Simulation summary

Task: estimate the PET-OMat-S (machine-learned potential) result for orthorhombic HfGeSi2O8 (Immm).
Answer: shear modulus (Hill average) 127.1 GPa, Young's modulus (Hill average) 322.9 GPa, Poisson's ratio (Hill average) 0.270, longitudinal speed of sound in a polycrystal 8.042 km/s, transverse speed of sound in a polycrystal 4.515 km/s and elastic Debye temperature 702.4 K

Q: What does PET-MAD-S 1.6 (machine-learned potential) give for orthorhombic Al4PAs2Sb (Pmm2)?
A: The shear modulus (Hill average) is 37.73 GPa, the Young's modulus (Hill average) is 94.70 GPa, the Poisson's ratio (Hill average) is 0.255, the Vickers hardness (empirical estimate) is 5.697 GPa, the longitudinal speed of sound in a polycrystal is 5.659 km/s and the transverse speed of sound in a polycrystal is 3.245 km/s.

Q: What does SevenNet-0 (machine-learned potential) give for Y3ScGe4 (Cm)?
A: The shear modulus (Hill average) is 21.73 GPa, the Young's modulus (Hill average) is 59.48 GPa, the highest zone-centre vibration of the computed cell is 186.5 cm⁻¹, the energy of mixing from ScGe and YGe in the Cmcm structure is 13.73 meV/atom, the Poisson's ratio (Hill average) is 0.369 and the longitudinal speed of sound in a polycrystal is 4.305 km/s.

Task: estimate the PET-MAD-S 1.6 (machine-learned potential) result for trigonal CsYBiH (P3m1).
Answer: shear modulus (Hill average) 6.89 GPa, Young's modulus (Hill average) 18.30 GPa, elastic constant C11 33.80 GPa, elastic constant C12 17.72 GPa, elastic constant C13 12.73 GPa and elastic constant C33 17.77 GPa

Task: estimate the PET-OMat-S (machine-learned potential) result for MgZnGe2As4 (I-4).
Answer: shear modulus (Hill average) 29.90 GPa, Young's modulus (Hill average) 75.75 GPa, elastic constant C11 81.14 GPa, elastic constant C12 40.07 GPa, elastic constant C13 41.10 GPa and elastic constant C33 80.22 GPa

Task: estimate the PET-MAD-S 1.6 (machine-learned potential) result for Ga5P4Sb (Imm2).
Answer: shear modulus (Hill average) 44.75 GPa, Young's modulus (Hill average) 110.9 GPa, Poisson's ratio (Hill average) 0.239, Vickers hardness (empirical estimate) 6.758 GPa, longitudinal speed of sound in a polycrystal 5.360 km/s and transverse speed of sound in a polycrystal 3.138 km/s

Q: What does PET-OMAD-S+D3(BJ) (machine-learned potential) give for rhombohedral As2SSe2 (R-3m)?
A: The shear modulus (Hill average) is 29.77 GPa, the Young's modulus (Hill average) is 75.93 GPa, the elastic constant C11 is 108.4 GPa, the elastic constant C12 is 36.72 GPa, the elastic constant C13 is 38.33 GPa and the elastic constant C33 is 72.05 GPa.

Q: What does PET-OMat-S (machine-learned potential) give for trigonal CaScNi2As2 (P-3m1)?
A: The shear modulus (Hill average) is 28.17 GPa, the Young's modulus (Hill average) is 74.81 GPa, the elastic constant C11 is 176.8 GPa, the elastic constant C12 is 73.24 GPa, the elastic constant C13 is 76.20 GPa and the elastic constant C33 is 58.73 GPa.

Task: estimate the PET-OMAD-S (machine-learned potential) result for orthorhombic CuAl5 (Pmmm).
Answer: shear modulus (Hill average) 30.41 GPa, Young's modulus (Hill average) 81.78 GPa, Poisson's ratio (Hill average) 0.345, longitudinal speed of sound in a polycrystal 5.953 km/s, transverse speed of sound in a polycrystal 2.898 km/s and elastic Debye temperature 391.6 K

Q: What does EAM (force field) give for trigonal Fe3MoAl2 (P3m1)?
A: The shear modulus (Hill average) is 51.21 GPa, the Young's modulus (Hill average) is 135.3 GPa, the highest zone-centre vibration of the computed cell is 355.0 cm⁻¹, the energy of mixing from Fe2Al and Mo2Al in the P-3m1 structure is 22.18 meV/atom, the Poisson's ratio (Hill average) is 0.322 and the longitudinal speed of sound in a polycrystal is 5.470 km/s.

Task: estimate the DFT (PBEsol) result for rhombohedral Rb3LuBr6 (R-3).
Answer: shear modulus (Hill average) 4.10 GPa, Young's modulus (Hill average) 11.06 GPa, elastic constant C11 22.58 GPa, elastic constant C12 12.46 GPa and elastic constant C13 7.94 GPa

Q: What does PET-OMAD-S+D3(BJ) (machine-learned potential) give for trigonal MgHg2Zn5Te8 (P3m1)?
A: The shear modulus (Hill average) is 16.86 GPa, the Young's modulus (Hill average) is 45.38 GPa, the elastic constant C11 is 71.67 GPa, the elastic constant C12 is 39.48 GPa, the elastic constant C13 is 33.23 GPa and the elastic constant C33 is 85.77 GPa.

Task: estimate the PET-MAD-S 1.6 (machine-learned potential) result for tetragonal ScHfZr2N (P4/mmm).
Answer: shear modulus (Hill average) 57.09 GPa, Young's modulus (Hill average) 145.3 GPa, elastic constant C11 153.5 GPa, elastic constant C12 79.16 GPa, elastic constant C13 67.88 GPa and elastic constant C33 233.7 GPa

Task: estimate the PBEsol+U result for hexagonal BaCdOS (P63mc).
Answer: shear modulus (Hill average) 22.05 GPa, Young's modulus (Hill average) 58.55 GPa, elastic constant C11 95.93 GPa, elastic constant C12 51.35 GPa and elastic constant C13 41.65 GPa

Task: estimate the PET-OMAD-S (machine-learned potential) result for orthorhombic GaAl2P3 (Imm2).
Answer: shear modulus (Hill average) 43.22 GPa, Young's modulus (Hill average) 110.1 GPa, Poisson's ratio (Hill average) 0.274, Vickers hardness (empirical estimate) 6.526 GPa, longitudinal speed of sound in a polycrystal 6.868 km/s and transverse speed of sound in a polycrystal 3.830 km/s

Task: estimate the PET-OMAD-S (machine-learned potential) result for monoclinic MgAgZn4Al6 (C2/m).
Answer: shear modulus (Hill average) 27.46 GPa, Young's modulus (Hill average) 73.04 GPa, highest zone-centre vibration of the computed cell 328.6 cm⁻¹, Poisson's ratio (Hill average) 0.330, longitudinal speed of sound in a polycrystal 4.740 km/s and transverse speed of sound in a polycrystal 2.389 km/s

Task: estimate the PET-MAD-S 1.6+D3(BJ) (machine-learned potential) result for rhombohedral SrPdCl6 (R-3).
Answer: shear modulus (Hill average) 11.92 GPa, Young's modulus (Hill average) 31.47 GPa, elastic constant C11 45.90 GPa, elastic constant C12 19.21 GPa, elastic constant C13 20.99 GPa and elastic constant C33 48.20 GPa

Task: estimate the PET-OMAD-S (machine-learned potential) result for AgAlSiTe2Se2 (C2).
Answer: shear modulus (Hill average) 19.30 GPa, Young's modulus (Hill average) 48.49 GPa, highest zone-centre vibration of the computed cell 386.4 cm⁻¹, energy of mixing from AgAlSiTe4 and AgAlSiSe4 in the I-4 structure 11.08 meV/atom, Poisson's ratio (Hill average) 0.256 and longitudinal speed of sound in a polycrystal 3.396 km/s

Task: estimate the PET-OMat-S (machine-learned potential) result for TaTiMo4 (P-3m1).
Answer: shear modulus (Hill average) 65.43 GPa, Young's modulus (Hill average) 178.1 GPa, elastic constant C11 306.4 GPa, elastic constant C12 168.1 GPa, elastic constant C13 180.7 GPa and elastic constant C33 258.7 GPa

Q: What does PET-MAD-S 1.6+D3(BJ) (machine-learned potential) give for tetragonal Ba2HFBr2 (P-4m2)?
A: The shear modulus (Hill average) is 19.89 GPa, the Young's modulus (Hill average) is 50.74 GPa, the elastic constant C11 is 68.11 GPa, the elastic constant C12 is 20.72 GPa, the elastic constant C13 is 28.30 GPa and the elastic constant C33 is 49.61 GPa.

Task: estimate the MACE-MPA-0 (machine-learned potential) result for tetragonal ZrPd2Cu (I4/mmm).
Answer: shear modulus (Hill average) 61.75 GPa, Young's modulus (Hill average) 164.2 GPa, elastic constant C11 212.2 GPa, elastic constant C12 141.5 GPa, elastic constant C13 130.1 GPa and elastic constant C33 216.4 GPa

Task: estimate the PET-OMat-S (machine-learned potential) result for tetragonal Mg2SnSe4 (I-42m).
Answer: shear modulus (Hill average) 11.02 GPa, Young's modulus (Hill average) 28.48 GPa, elastic constant C11 31.31 GPa, elastic constant C12 13.34 GPa, elastic constant C13 21.74 GPa and elastic constant C33 33.38 GPa

Task: estimate the SevenNet-0 (machine-learned potential) result for hexagonal TaAuAl (P-62m).
Answer: shear modulus (Hill average) 17.28 GPa, Young's modulus (Hill average) 49.84 GPa, elastic constant C11 176.4 GPa, elastic constant C12 155.5 GPa, elastic constant C13 131.7 GPa and elastic constant C33 142.8 GPa

Task: estimate the PET-OMAD-S (machine-learned potential) result for orthorhombic titanium monoaluminide (Pnma).
Answer: shear modulus (Hill average) 67.94 GPa, Young's modulus (Hill average) 168.6 GPa, energy relative to the P4/mmm structure 40.60 meV/atom, Poisson's ratio (Hill average) 0.241, longitudinal speed of sound in a polycrystal 7.128 km/s and transverse speed of sound in a polycrystal 4.165 km/s
When TiAl (P4/mmm) is measured, the shear modulus is 66 GPa and the Young's modulus is 176 GPa. When TiAl (γ, P4/mmm) is measured, the Poisson's ratio is 0.238.

Task: estimate the MACE-MPA-0 (machine-learned potential) result for triclinic CdB2ZrS3O3 (P1).
Answer: shear modulus (Hill average) 18.30 GPa, Young's modulus (Hill average) 46.58 GPa, Poisson's ratio (Hill average) 0.273, longitudinal speed of sound in a polycrystal 4.086 km/s, transverse speed of sound in a polycrystal 2.283 km/s and elastic Debye temperature 291.6 K

Q: What does MACE-MPA-0 (machine-learned potential) give for hexagonal ordered Sc2In0.5Al0.5 (P-6m2)?
A: The shear modulus (Hill average) is 47.14 GPa, the Young's modulus (Hill average) is 114.9 GPa, the elastic constant C11 is 128.0 GPa, the elastic constant C12 is 45.44 GPa, the elastic constant C13 is 32.51 GPa and the elastic constant C33 is 136.2 GPa.

Task: estimate the DFT (PBEsol) result for Y6Al2N (Fm-3m).
Answer: shear modulus (Hill average) 45.80 GPa, Young's modulus (Hill average) 111.7 GPa, elastic constant C11 118.5 GPa, elastic constant C12 40.31 GPa, elastic constant C44 50.88 GPa and Poisson's ratio (Hill average) 0.220

Task: estimate the SevenNet-0 (machine-learned potential) result for trigonal BaSrSi8O18 (P312).
Answer: shear modulus (Hill average) 65.72 GPa, Young's modulus (Hill average) 168.1 GPa, highest zone-centre vibration of the computed cell 1130 cm⁻¹, energy of mixing from BaSi4O9 and SrSi4O9 in the P-6c2 structure 1.510 meV/atom, Poisson's ratio (Hill average) 0.279 and longitudinal speed of sound in a polycrystal 7.819 km/s

Task: estimate the DFT-LDA result for Sr4GeSn (R-3m).
Answer: shear modulus (Hill average) 17.36 GPa, Young's modulus (Hill average) 43.82 GPa, elastic constant C11 52.14 GPa, elastic constant C12 18.73 GPa and elastic constant C13 21.14 GPa

Task: estimate the PET-MAD-S 1.6 (machine-learned potential) result for rhombohedral ordered K0.2Na0.8Br (R-3m).
Answer: shear modulus (Hill average) 12.39 GPa, Young's modulus (Hill average) 31.07 GPa, elastic constant C11 36.48 GPa, elastic constant C12 11.61 GPa, elastic constant C13 14.83 GPa and elastic constant C33 34.00 GPa

Task: estimate the PET-OMAD-S (machine-learned potential) result for rhombohedral Ga2Al2As3Bi (R3m).
Answer: shear modulus (Hill average) 29.33 GPa, Young's modulus (Hill average) 75.21 GPa, elastic constant C11 99.65 GPa, elastic constant C12 38.08 GPa, elastic constant C13 31.79 GPa and elastic constant C33 115.1 GPa

Task: estimate the SevenNet-l3i5 (machine-learned potential) result for Ca3AgSn2 (P4/mmm).
Answer: shear modulus (Hill average) 10.51 GPa, Young's modulus (Hill average) 28.78 GPa, elastic constant C11 47.19 GPa, elastic constant C12 27.97 GPa, elastic constant C13 34.35 GPa and elastic constant C33 43.45 GPa